Simulation summary

crystal; symmetry; case; method; remark; result
ZrC; Fm-3m; Cr migration by the vacancy mechanism, on Zr's site, paired with a vacancy of Zr; r²SCAN; -; "Bader charge on Cr in the most stable configuration 1.32 e; local magnetic moment on Cr in the most stable configuration 2.20 Bohr magnetons; relaxation volume in the lowest-energy state -4.0 Å3; nearest chromium-carbon separation in the lowest-energy state 2.08 Å"
TaSi₂ (tantalum disilicide); No. 180; Cr at the Si position; r²SCAN; -; "QTAIM atomic charge q(Cr) 0.48 e; local magnetic moment on Cr 2.85 Bohr magnetons; relaxation volume 3.9 Å3; nearest Cr–Si separation 2.53 Å; nearest Cr–Ta separation 2.67 Å"
NbN (niobium nitride); No. 187; Crᵢ migration; r²SCAN; -; "Bader charge on Cr in the most stable configuration 0.23 e; local magnetic moment on Cr in the most stable configuration 0 Bohr magnetons; relaxation volume in the lowest-energy state 16.7 Å3; nearest chromium-nitrogen separation in the lowest-energy state 1.71 Å"
RhSi (rhodium silicide); No. 62; interstitial Cr; r²SCAN; -; "QTAIM atomic charge q(Cr) 0.60 e; local magnetic moment on Cr 2.15 Bohr magnetons; relaxation volume 17.4 Å3; nearest Cr–Si separation 2.23 Å; nearest Cr–Rh separation 2.46 Å"
(2×2)-O_hcp/Ru(0001) at θ_O = 0.25; -; Cr atom (bonded to 6 C, and to 3 Ru of the surface) of intact adsorbed Cr(CO)6, coverage 0.99 per nm²; r2SCAN on r2SCAN+rVV10 geometries; at best metastable, as a reacted form is lower; "Cr Bader charge (ground state) 1.20 e; Bader charge of Cr with the core hole (hole charge included) 0.94 e; Bader electrons gained by the adsorbate upon core-hole creation (overestimates the charge transfer) 0.94"